First-principles data

AsKS5Si3 [P1]; r2SCAN+rVV10; density: 2.62 g/cc; E_coh: 4.15 eV/atom
LiTi2V2O6 [C2/m], element: Li; derived from the filling of voids (a learned potential's choice of filling); gravimetric capacity when filled with Li: 87 mAh/g
FeRhF8 [C2/m]; r2SCAN+U; density: 3.34 g/cc; energy above the convex hull of competing phases: 4 meV atom⁻¹
CsPbCl3 [P63mc]; HSE06; calculated direct gap Eg^dir: 4.53 eV